Crystal  Symmetry  System  Theory  Remark  Result
α-cristobalite SiO$_2$(101) surface with 4.9 single silanols/nm²  -  etch step (*O)3Si(CH3) + HCl(g) → (*O)3SiCl + CH4(g) (HCl replacing CH3), supercell cross-section 1.63 nm²  HSE06-D3(BJ)//r²SCAN+rVV10  -  calculated electronic gap of the starting thin slab model, counting surface states 7.57 eV; vacuum-aligned HOMO level of the starting slab -8.83 eV; lowest unoccupied orbital energy of the initial slab on the absolute vacuum scale -1.27 eV; calculated band gap of the thin slab at the transition state, including surface states 6.02 eV; calculated HOMO–LUMO gap of the thin slab after the step (including surface states, any gaseous product removed) 7.47 eV; vacuum-aligned highest occupied level of the product slab, free of gaseous products -8.91 eV
β-Si$_3$N$_4$(0001) with 6.0 × 10¹⁴ cm⁻² OH and 6.0 × 10¹⁴ cm⁻² NH  -  reaction O-H* + HfCp2Me2 → O-Hf(C5H5)Me2* + CpH (HfCp2Me2 = bis(cyclopentadienyl)dimethylhafnium), in-plane cell area 1.50 nm², pressure of the gas 10 Pa  transition-state theory on rev-vdW-DF2//r²SCAN+rVV10  this method missed its lab check on sticking probabilities; the slab has a lower form; with estimated vibrations  log10(r$_{net}$ / s⁻¹) per site at 150 °C, competing reactions neglected -14.6; log10(r$_{net}$ / s⁻¹) per site at 250 °C, competing reactions neglected -12.1; log10(r$_{net}$ / s⁻¹) per site at 350 °C, competing reactions neglected -10.5; log10(r$_{net}$ / s⁻¹) per site at 450 °C, competing reactions neglected -9.2
surface reaction CH$_2$N* → CH$_2$* + N* on the Si-terminated IrSi(011) surface (axes b < a < c)  -  -  r²SCAN+rVV10//rev-vdW-DF2  not checked against measurements  energy of reaction with all species adsorbed separately 0.67 eV
AlTa$_2$C MAX phase  -  -  TASK  not checked against measurements  A$_{FS}$ (sum of spin-up and spin-down) 21.8 Å⁻²; average Fermi velocity 7.66 ×10⁵ m/s; electronic density of states at the Fermi energy, N(E$_F$) 0.288 states/(eV atom)
InGaZnO$_4$ (IGZO)  P2/m, No. 10  vacancy on the Zn sublattice adjacent to O-site N, Ga and Zn ordered in rows, charge -2, spin 1/2, on the O site with 2 Ga and 2 Zn at a mean 2.03 Å, about Cs symmetry, nucleus: O with 2 Ga at 1.82 Å and 1 Zn at 2.15 Å, 3.09 Å from the atom with the most spin  r²SCAN on HSE06 geometries  -  oxygen-17 quadrupole coupling constant (QCC) -5.22 MHz; spin-up minus spin-down electron count in the atom's Voronoi cell 0.008 electrons
wurtzite AlN with La on 16.7% of the cation sites, with the dopants filling adjacent basal planes in turn  -  stress-free, Al40La8N48 cell  LDA  not checked against measurements  a 3.201 angstrom; c 5.243 angstrom
the reaction CCO* → CO* + C* on Ru(10-11)  -  -  harmonic transition-state theory on optB88-vdW//rev-vdW-DF2  the same calculation in rev-vdW-DF2 missed its lab check on barriers  log10 of the forward rate constant in s⁻¹ at 200 °C 6.8; log10 of the forward rate constant in s⁻¹ at 300 °C 7.8; log10 of the forward rate constant in s⁻¹ at 400 °C 8.6; log10 k$_b$ (s⁻¹ per site, unit coverages) at 300 °C 0.2
O-site F in amorphous In-Ga mixed oxide ([In]:[Ga] = 1:2)  -  O site originally coordinated by Ga (1.82 Å) and two In (2.10, 2.21 Å), E$_F$ at the CBM, referenced to ½F$_2$ and ½O$_2$  HSE06 (relaxed in HSE06)  a learned potential made the glass; not checked against measurements; one site in one model; includes a lasting rearrangement of the glass  defect formation energy, q = -1 0.01 eV
layered hexagonal (held flat) GaN with Mg on 33.3% of the cation sites and Ta on 16.7% of the cation sites  -  stress-free, one quasi-random Ga24Mg16Ta8N48 cell  r²SCAN+rVV10  -  mean Ga charge state from Bader partitioning, positive for electron loss 1.69 e; mean Ta charge state from Bader partitioning, positive for electron loss 2.55 e; mean Mg charge state from Bader partitioning, positive for electron loss 1.71 e; mean N charge state from Bader partitioning, positive for electron loss -1.84 e
NiAl (nickel monoaluminide)  Pm$\bar{3}$m, No. 221  shear displacement of 1/2[1$\bar{1}$1] across the (110) slip plane  r2SCAN  not checked against measurements  unstable stacking-fault energy, relaxed only along the normal 941 mJ/m²; normalised shear displacement at the peak of the γ-line, out-of-plane relaxation only 0.6; ideal shear strength (atoms relaxed only normal to the slip plane) 10.57 GPa; γ-surface energy at the full slip vector, atoms relaxed only perpendicular to the slip plane 793 mJ/m²
monoclinic hafnium oxide  -  Hf-site W, net magnetization 1 μB (q = +1), 2 μB (q = 0)  DD-r²SCAN  the host also self-traps holes; from an extrapolated curve; such barriers missed their lab check, and real ones can be far lower  classical barrier to hole trapping by the defect in charge state 0, from configuration-coordinate curves 2.29 eV
SiH2I2 adsorbed on hydroxylated anatase TiO2(001), with 4.7 terminal OH per nm²  -  coverage 0.78 per nm², intact  r²SCAN+rVV10  not checked against measurements; the real surface's reconstruction is left out; at best metastable, as a reacted form is lower in r2SCAN+rVV10  E$_{ad}$ (negative values indicate attraction to the surface) -0.57 eV
bare Si(100), with buckled dimers (p(2×2)) versus dried amorphous SiO2, with strained, exposed Si and 1.4 free OH per nm²  -  initial uptake of SnCl4 with no inhibitor, precursor pressure at the surface 10 Pa  transition-state theory on r²SCAN+rVV10 (no better than guessing on published processes)  this method missed its lab check on sticking probabilities; first steps on ideal surfaces, not a film's selectivity; one patch of a glass that a learned potential made; the slab has a lower form; this approach missed its lab check on selectivity; uptake on bare Si may be too high  log10 of the uptake rate on bare Si over that on dried SiO2 (250 °C) 2.6; log10 of the uptake rate on bare Si over that on dried SiO2 (400 °C) 2.8; log10 of the uptake rate on bare Si over that on dried SiO2 (550 °C) 3.0
(Al,Ta)-codoped HfO$_2$ in the non-polar Pbcn phase, with Al on 12.5% and Ta on 12.5% of cation sites  -  cell and ions relaxed to zero stress, single Hf$_{24}$Al$_4$Ta$_4$O$_{64}$ SQS cell  LDA  not checked against measurements  shortest cell edge in the pseudocubic setting 4.808 angstrom; second-longest pseudocubic lattice parameter 5.067 angstrom; max(a$_{pc}$, b$_{pc}$, c$_{pc}$) 5.576 angstrom
HfCp(NMe2)3 adsorbed on Si(111), with one CH3 on each top Si atom  -  intact molecule, surface coverage 0.87 nm^-2  r²SCAN+rVV10  -  surface deformation energy 0.01 eV; adsorbate contribution to the deformation energy 0.03 eV; interaction energy of the deformed adsorbate and surface -0.58 eV; nonlocal dispersion component of E$_{ads}$ -0.48 eV
Ge$_4$Se$_3$S  P$\bar{1}$, No. 2  S-site Cl, ordered alloy, chemical potentials referenced to the elemental phases  rev-vdW-DF2 with HSE06 band edges  not checked against measurements  midgap formation energy -0.11 eV; energetically most favorable charge state, Fermi level halfway between VBM and CBM 1 e
hydroxyl-terminated α-Al$_2$O$_3$(0001) (15.3 μ-OH/nm²)  -  band of the Si-N stretch of N bonded to two C and Si (one mode per cell) at the reacting site after the step O-H* + SiMe2(NMe2)2 → O-SiMe2(NMe2)* + HNMe2, supercell cross-section 1.4 nm²  r²SCAN+rVV10  such values missed their lab check in r2SCAN+rVV10; the product may have lower forms  ω$_{harm}$ 618 1/cm
Si-terminated ZrSi$_2$(021) surface with one Si atom at 5.6 Å depth replaced by W  -  axes c < a < b, W relaxes off the site  BEEF-vdW on rescaled rev-vdW-DF2 geometries  the same calculation in rev-vdW-DF2 missed its lab check on pure metals  E$_f$(W_Si) with respect to solid W and Si 2.47 eV
a-InGaZnO (In:Ga:Zn = 4:2:3)  -  In atom (bonded to 5 O; 3.77 Å from the defect) at an O vacancy holding two H (charge +2; as one H on metal and a hydroxyl; the missing O was bonded to 3 In; nearest metals In at 2.1 Å, In at 2.5 Å, Zn at 2.8 Å, In at 2.9 Å and Zn at 3.4 Å)  r2SCAN  such values missed their lab check, which had only other elements; a learned potential made the glass  ¹¹⁵In quadrupole coupling C_Q (eQV_zz/h) -236 MHz; quadrupolar asymmetry parameter η$_Q$ 0.11
non-crystalline Ga$_2$O$_3$  -  O atom (bonded to 3 Ga at 1.84 to 1.89 Å), no defects, quench #3  LAK on r²SCAN geometries  such values missed their lab check; a learned potential made the glass  ¹⁷O NMR quadrupolar coupling parameter C_Q 4.57 MHz
an isolated pair of neutral S and Cr atoms  -  lowest electronic state found, spin-unrestricted  scalar-relativistic r²SCAN  -  net unpaired electron count at an internuclear distance of 1.1 Å 4; net unpaired electron count at an internuclear distance of 1.2 Å 4; net unpaired electron count at an internuclear distance of 1.3 Å 2; net unpaired electron count at an internuclear distance of 1.4 Å 4; net unpaired electron count at an internuclear distance of 1.5 Å 4; net unpaired electron count at an internuclear distance of 1.6 Å 4
perovskite SrTiO3  -  (001) film clamped to the lattice of SrRuO3, space group P1  LDA  not checked against measurements; its symmetry isn't settled  strain-induced energy change ΔE from the zero-stress state 1.5 meV per formula unit; mean in-plane stress (positive for tension) 0.5 GPa; misfit strain u$_m$ (biaxial, u$_m$ > 0 for tension) 0.28 %
a free-standing (112) film of 8 cation layers cut from tetragonal (P42/nmc) Hf0.5Zr0.5O2  -  indexed on a 3.6 × 3.6 × 5.2 Å cell, Hf and Zr in alternate planes, bare  r²SCAN+rVV10  not checked against measurements; the film left that phase as it relaxed, and what it became depends on the search  slab energy in excess of the bulk crystal divided by the total area of both surfaces 1.774 J/m^2; energy above the bulk monoclinic (P21/c) polymorph 602.5 meV per cation; abs(E$_{vac}$(top face) − E$_{vac}$(bottom face)) 0.00 eV
gas-phase dissociative ionization e⁻ + AlH(iBu) → Al(iBu)⁺ + H + 2 e⁻  -  -  CCSD(T)//ωB97X-D3(BJ)  not checked against measurements  reaction threshold energy from thermochemistry at 0 K 9.31 eV
unsupported (100) nanosheet comprising 6 cationic layers of orthorhombic Pbcn-ZrO$_2$  -  planes indexed in a 5.0 Å × 5.6 Å × 5.2 Å cell, no surface passivation, after in-plane cell relaxation, using pre-relaxation areas  r²SCAN+rVV10  not checked against measurements; the Pbcn crystal isn't quite a minimum; the film left that phase as it relaxed, and what it became depends on the search  average bond length of 2-fold coordinated O at the surface with the lower vacuum level 1.98 angstrom; average Bader charge of 2-fold cation-coordinated oxygen at the lower-vacuum-level surface -1.22 e; average bond length of 4-fold coordinated O at the surface with the lower vacuum level 2.22 angstrom; average Bader charge of 4-fold cation-coordinated oxygen at the lower-vacuum-level surface -1.38 e
reaction RhCp(CO)2* → RhCp(CO)* + CO* on Rh(111) precovered with 5.7 NH per nm²  -  cell cross-section 1.57 nm^2  r²SCAN+rVV10//rev-vdW-DF2  the same calculation in rev-vdW-DF2 missed its lab check on clean surfaces' barriers; the slab's lower magnetic state isn't used  E$_{TS}$ − E$_{IS}$, with the adsorbed reactant as initial state 0.27 eV; transition-state level on the energy profile, with the gas-phase reactant as zero -2.66 eV; E$_{TS}$(covered) − E$_{TS}$(clean), both relative to the gas phase 0.94 eV
K + Ir system (two neutral atoms in free space)  -  head-on approach along the lowest potential curve found, at the stated c.m. energy  scalar-relativistic LDA  not checked against measurements; lacks spin-orbit coupling, which matters here  distance of closest approach at 1 eV 1.738 angstrom; distance of closest approach at 3 eV 1.654 angstrom; distance of closest approach at 10 eV 1.498 angstrom; distance of closest approach at 30 eV 1.307 angstrom; distance of closest approach at 100 eV 1.063 angstrom
abstraction reaction WOF$_4$ + CH$_3$ → WOF$_3$ + CH$_3$F in the gas phase  -  -  r²SCAN-D4//ωB97X-D3(BJ)  the same calculation in ωB97M-V missed its lab check on transition metals' reaction enthalpies; strong spin-orbit coupling is left out  H(products) − H(reactants) at 298 K 110.8 kJ mol⁻¹
β-Ga$_2$O$_3$ (C2/m) with 4.17% Zr occupancy of the Ga sublattice (N_Zr = 1.6×10²¹ cm⁻³)  -  periodic array of neutral dopants, site beside 6 O, at the undoped r2SCAN lattice, site symmetry m  r2SCAN  not checked against measurements  lattice strain along a if the cell were freed 0.914 %; lattice strain along b if the cell were freed 0.816 %; lattice strain normal to a and b if the cell were freed 0.602 %; relative change in lattice parameter per unit dopant concentration 4.90 Å³; calculated bandgap variation arising from impurity-induced lattice strain alone -0.186 eV
the reaction Si(CH3)(OC(CF3)(CHC(CF3)(O)))* → hfac* + SiCH3* on Cu(111)  -  hfac: hexafluoroacetylacetonate  RPBE//rev-vdW-DF2  not checked against measurements  energy of reaction with all species adsorbed separately -0.20 eV
Au/Pd(111) (single adatom)  -  -  PBEsol  -  distance to the closest Pd atom at the energetically most favorable site 2.63 angstrom; perpendicular height over the clean surface's highest atom, in the most favorable site 2.04 angstrom; Bader charge in the most favourable adsorption site -0.10 e; size of the adatom's Hirshfeld spin moment at its lowest-energy binding site 0.00 Bohr magnetons; hcp-site energy referenced to the fcc site 0.076 eV
the gas-phase dissociative ionization e⁻ + TeO2(OH) → TeO2⁺ + OH + 2 e⁻  -  -  PBE0-D3(BJ)//ωB97X-D3(BJ)  not checked against measurements  reaction threshold energy from thermochemistry at 0 K 12.32 eV